compound, space group, theory, remark, result
HoPt₂Si, "Pnma, orthorhombic", r2SCAN, 4f moments left out, magnetization M 0.00 μB/atom
Gd₃AsO₇, "Pnma, orthorhombic", r2SCAN, -, density 7.82 g/cm3; signed distance to the hull of all other phases (positive above) 33 meV/atom; energy of cohesion 6.23 eV/atom